Within DFT (r2SCAN), an O atom (bonded to 2 In and 2 Zn; 3.70 Å from the defect) at an O vacancy (charge 0; the missing O was bonded to 1 In, 1 Ga and 1 Zn; nearest metals Ga at 1.6 Å, In at 2.4 Å, Zn at 2.5 Å, Zn at 2.8 Å and In at 3.0 Å) in amorphous InGaZnO4 (cooled at 270 K/ps) (remark: not checked against measurements; a learned potential made the glass; it may ionize in a larger cell; with the core hole its sign may differ) is found to have an initial-state chemical shift of the O 1s binding energy from its mean in the defect-free film of 0.00 eV and an initial-state O 1s core-level binding energy shift relative to the same atom in the defect-free structure of -0.01 eV.